Simulation summary

[CCSD(T)//ωB97X-D3(BJ)] process WCl₅(NH₂)(g) + e⁻ → WCl₄(NH₂)(g) + Cl⁺(g) + 2e⁻ (remark: not checked against measurements; some of this molecule's thresholds have a large triples correction): thermochemical threshold Eth(0 K) = 14.83 eV
[ωB97M-V//ωB97X-D3(BJ)] gas-phase ion-pair formation e⁻ + Zr(NMe2)(OH)3 → Zr(OH)3⁻ + NMe2⁺ (rearranged) + e⁻ (remark: not checked against measurements): thermochemical threshold Eth(0 K) = 9.18 eV
[PBE0-D3(BJ)//ωB97X-D3(BJ)] the gas-phase ion-pair formation e⁻ + Cu(NMe2) → Cu⁻ + NMe2⁺ (rearranged) + e⁻ (remark: not checked against measurements): thermochemical threshold Eth(0 K) = 6.50 eV
[ωB97M-V//ωB97X-D3(BJ)] the gas-phase dissociative electron attachment e⁻ + Zr(SiMe3)(OMe)3 → Zr(SiMe3)(OMe)2 + OCH3⁻ (remark: not checked against measurements): thermochemical threshold Eth(0 K) = 3.70 eV
[ωB97M-V//ωB97X-D3(BJ)] gas-phase dissociative ionization e⁻ + MnCp(CO)2(PF3) → MnCp(CO)2 + PF3⁺ + 2 e⁻ (remark: not checked against measurements; the double hybrid and the other functionals disagree; a ground state's spin is unsure): thermochemical threshold Eth(0 K) = 13.23 eV
[ωB97M-V//ωB97X-D3(BJ)] the gas-phase ion-pair formation e⁻ + Ni(OH)(iPr-amd) → Ni(OH)⁻ + iPr-amd⁺ (rearranged) + e⁻, iPr-amd: N,N'-diisopropylacetamidinato (remark: not checked against measurements; a ground state's spin is unsure): thermochemical threshold Eth(0 K) = 8.26 eV
[PBE0-D3(BJ)//ωB97X-D3(BJ)] the gas-phase dissociative electron attachment e⁻ + Cr(CO)4(CNMe) → Cr(CO)4⁻ + CNMe, CNMe: methyl isocyanide (remark: not checked against measurements): thermochemical threshold Eth(0 K) = 0.15 eV
[CCSD(T)//ωB97X-D3(BJ)] the gas-phase dissociative electron attachment e⁻ + RuCpH(CO) → RuH(CO)⁻ + Cp (remark: not checked against measurements; some of this molecule's thresholds have a large triples correction; a ground state's spin is unsure): thermochemical threshold Eth(0 K) = 2.90 eV
[r2SCAN-D4//ωB97X-D3(BJ)] dissociative ionization of gas-phase SbCl₂(NiPr₂) by electron impact to give SbCl(NiPr₂)⁺ + Cl + 2e⁻ (remark: not checked against measurements): thermochemical threshold Eth(0 K) = 10.06 eV
[ωB97M-V//ωB97X-D3(BJ)] the gas-phase dissociative electron attachment e⁻ + Y(OH)(OEt)2 → Y(OH)(OEt) + OEt⁻ (remark: not checked against measurements): thermochemical threshold Eth(0 K) = 3.20 eV
[ωB97M-V//ωB97X-D3(BJ)] the gas-phase ion-pair formation e⁻ + CoCp(vtms) → CoCp⁻ + SiMe3(vinyl)⁺ + e⁻, vtms: vinyltrimethylsilane (remark: not checked against measurements; a structure keeps a stray imaginary mode): thermochemical threshold Eth(0 K) = 10.30 eV
[r2SCAN-D4//ωB97X-D3(BJ)] gas-phase ion-pair formation e⁻ + PdCl2(tmeda) → PdCl(tmeda)⁺ + Cl⁻ + e⁻, tmeda: tetramethylethylenediamine (remark: not checked against measurements): thermochemical threshold Eth(0 K) = 6.14 eV
[B2GP-PLYP-D3(BJ)//ωB97X-D3(BJ)] dissociative ionization of gas-phase TiCl₃(hmds) via e⁻ + TiCl₃(hmds) → TiCl₃ + hmds⁺ (rearranged isomer) + 2 e⁻, hmds: bis(trimethylsilyl)amido (remark: not checked against measurements): thermochemical threshold Eth(0 K) = 9.70 eV
[r2SCAN-D4//ωB97X-D3(BJ)] gas-phase ion-pair formation e⁻ + SiCl3(hfac) → SiCl3⁺ + hfac⁻ + e⁻, hfac: hexafluoroacetylacetonato (remark: not checked against measurements): thermochemical threshold Eth(0 K) = 7.87 eV
[r2SCAN-D4//ωB97X-D3(BJ)] gas-phase ion-pair formation e⁻ + SbH2(OtBu) → SbH2⁻ + OtBu⁺ (rearranged) + e⁻ (remark: not checked against measurements): thermochemical threshold Eth(0 K) = 7.18 eV
[r2SCAN-D4//ωB97X-D3(BJ)] the gas-phase ion-pair formation e⁻ + SnF(hmds) → SnF⁻ + hmds⁺ (rearranged) + e⁻, hmds: bis(trimethylsilyl)amido (remark: not checked against measurements): thermochemical threshold Eth(0 K) = 7.96 eV
[B2GP-PLYP-D3(BJ)//ωB97X-D3(BJ)] gas-phase dissociative electron attachment e⁻ + As(NEt2)2(OH) → As(NEt2)(OH) + NEt2⁻ (remark: not checked against measurements): thermochemical threshold Eth(0 K) = 1.85 eV
[r2SCAN-D4//ωB97X-D3(BJ)] the gas-phase dissociative electron attachment e⁻ + Nb(iPr)F4 → Nb(iPr)F3 + F⁻ (remark: not checked against measurements): thermochemical threshold Eth(0 K) = 2.30 eV
[B2GP-PLYP-D3(BJ)//ωB97X-D3(BJ)] gas-phase dissociative ionization e⁻ + SbMe2(OiPr) → SbMe(OiPr) + CH3⁺ + 2 e⁻ (remark: not checked against measurements): thermochemical threshold Eth(0 K) = 12.22 eV
[ωB97M-V//ωB97X-D3(BJ)] gas-phase dissociative ionization e⁻ + TiH(vinyl)3 → Ti(vinyl)3 + H⁺ + 2 e⁻ (remark: not checked against measurements; unsure, as CCSD(T) disagrees): thermochemical threshold Eth(0 K) = 15.80 eV
[CCSD(T)//ωB97X-D3(BJ)] the gas-phase dissociative electron attachment e⁻ + SiMe3(iBu) → SiMe3 + iBu⁻ (remark: not checked against measurements): thermochemical threshold Eth(0 K) = 3.71 eV
[r2SCAN-D4//ωB97X-D3(BJ)] the gas-phase dissociative ionization e⁻ + V(NHMe)4 → V(NHMe)3 + NHMe⁺ (rearranged) + 2 e⁻ (remark: not checked against measurements): thermochemical threshold Eth(0 K) = 9.44 eV
[B2GP-PLYP-D3(BJ)//ωB97X-D3(BJ)] gas-phase ion-pair formation e⁻ + Sn(tBu)(NMe2)3 → Sn(tBu)(NMe2)2⁻ + NMe2⁺ (rearranged) + e⁻ (remark: not checked against measurements): thermochemical threshold Eth(0 K) = 6.24 eV
[CCSD(T)//ωB97X-D3(BJ)] gas-phase dissociative attachment (e + FeF₂(CO)₂ → CO + FeF₂(CO)⁻) (remark: not checked against measurements): thermochemical threshold Eth(0 K) = -1.14 eV